{"compound": "PHF4", "space_group": "P212121", "method": "BSE on r²SCAN", "P K-edge linear dichroism [Mb]": 1.26, "BSE core-exciton binding energy of the first P K-edge peak [eV]": 6.7}